DFT results

Formula  Symmetry  Case  Functional  Remark  γ_surf [J/m2]
TiGe2F8  Pc  (10-4) surface  r2SCAN+rVV10  -  0.28
TlF3·H2O  Cm  (31-1) surface  r2SCAN+rVV10  -  0.52
2H-MoTe₂(0001) slab  -  -  r2SCAN+rVV10  -  0.19
Co₂GaSbTa₂(201) slab  P-4m2, No. 115  nonmagnetic calculation  r2SCAN+rVV10  may be polar  2.66